First-principles data

Cu2MgO4 in I41/amd
functional: AMSET without the carriers' screening of phonons (r²SCAN's bands fitted to HSE06's, with spin-orbit coupling)
relative contribution of polar optical phonons to hole scattering in the pure crystal at 600 K: 94 %
AMSET peak σS² along the most favorable axis divided by σS² along the least favorable axis at equal p-type doping and 600 K: 4.1
maximum p-type power factor along the best axis at 600 K from AMSET: 13.9 μW/(cm K²)
hole conductivity σp from AMSET (10¹⁹ holes/cm³, 600 K): 2 S/cm
AMSET-calculated mobility at 600 K for a hole concentration of 10¹⁹ cm⁻³: 1 cm²/(V s)

altaite (PbTe), temperature: 600, bands: hse06, carriers: holes, doping: 19
functional: AMSET without the carriers' screening of phonons (r²SCAN's bands fitted to HSE06's, with spin-orbit coupling)
relative contribution of polar optical phonons to hole scattering in the pure crystal at 600 K: 91 %
inverse hole lifetime due to polar phonons in the impurity-free crystal at 600 K: 91.4 per ps
Seebeck coefficient calculated with AMSET at 600 K and a hole concentration of 10¹⁹ cm⁻³: 283 μV K⁻¹

SrNb2O4 in Pbcm
functional: AMSET without the carriers' screening of phonons (r²SCAN's bands fitted to HSE06's, with spin-orbit coupling)
relative contribution of polar optical phonons to hole scattering in the pure crystal at 600 K: 98 %
AMSET peak σS² along the most favorable axis divided by σS² along the least favorable axis at equal p-type doping and 600 K: 2.1
maximum p-type power factor along the best axis at 600 K from AMSET: 5.2 μW/(cm K²)
hole conductivity σp from AMSET (10¹⁹ holes/cm³, 600 K): 27 S/cm
AMSET-calculated mobility at 600 K for a hole concentration of 10¹⁹ cm⁻³: 17 cm²/(V s)

HgCd7Te8 in F-43m
functional: AMSET without the carriers' screening of phonons (r²SCAN's bands fitted to HSE06's, with spin-orbit coupling)
relative contribution of polar optical phonons to hole scattering in the pure crystal at 600 K: 93 %
AMSET peak σS² along the most favorable axis divided by σS² along the least favorable axis at equal p-type doping and 600 K: 1.0
maximum p-type power factor along the best axis at 600 K from AMSET: 10.5 μW/(cm K²)
hole conductivity σp from AMSET (10¹⁹ holes/cm³, 600 K): 32 S/cm
AMSET-calculated mobility at 600 K for a hole concentration of 10¹⁹ cm⁻³: 20 cm²/(V s)

WSe2 in P63/mmc, temperature: 600, bands: hse06, carriers: holes, doping: 19
functional: AMSET without the carriers' screening of phonons (r²SCAN's bands fitted to HSE06's, with spin-orbit coupling)
relative contribution of polar optical phonons to hole scattering in the pure crystal at 600 K: 35 %
inverse hole lifetime due to polar phonons in the impurity-free crystal at 600 K: 3.3 per ps
Seebeck coefficient calculated with AMSET at 600 K and a hole concentration of 10¹⁹ cm⁻³: 383 μV K⁻¹

B2CS in I-42d
functional: AMSET without the carriers' screening of phonons (r²SCAN's bands fitted to HSE06's, with spin-orbit coupling)
relative contribution of polar optical phonons to hole scattering in the pure crystal at 600 K: 60 %
AMSET peak σS² along the most favorable axis divided by σS² along the least favorable axis at equal p-type doping and 600 K: 1.1
maximum p-type power factor along the best axis at 600 K from AMSET: 28.9 μW/(cm K²)
hole conductivity σp from AMSET (10¹⁹ holes/cm³, 600 K): 127 S/cm
AMSET-calculated mobility at 600 K for a hole concentration of 10¹⁹ cm⁻³: 79 cm²/(V s)

AgZn2AlTe4 in I-42m
functional: AMSET without the carriers' screening of phonons (r²SCAN's bands fitted to HSE06's, with spin-orbit coupling)
relative contribution of polar optical phonons to hole scattering in the pure crystal at 600 K: 94 %
AMSET peak σS² along the most favorable axis divided by σS² along the least favorable axis at equal p-type doping and 600 K: 1.0
maximum p-type power factor along the best axis at 600 K from AMSET: 15.1 μW/(cm K²)
hole conductivity σp from AMSET (10¹⁹ holes/cm³, 600 K): 45 S/cm
AMSET-calculated mobility at 600 K for a hole concentration of 10¹⁹ cm⁻³: 28 cm²/(V s)

Ge4Te3S in R-3m, temperature: 600, bands: hse06, carriers: holes, doping: 19
functional: AMSET without the carriers' screening of phonons (r²SCAN's bands fitted to HSE06's, with spin-orbit coupling)
relative contribution of polar optical phonons to hole scattering in the pure crystal at 600 K: 85 %
inverse hole lifetime due to polar phonons in the impurity-free crystal at 600 K: 44.0 per ps
hole conductivity σp from AMSET (10¹⁹ holes/cm³, 600 K): 114 S/cm
Seebeck coefficient calculated with AMSET at 600 K and a hole concentration of 10¹⁹ cm⁻³: 358 μV K⁻¹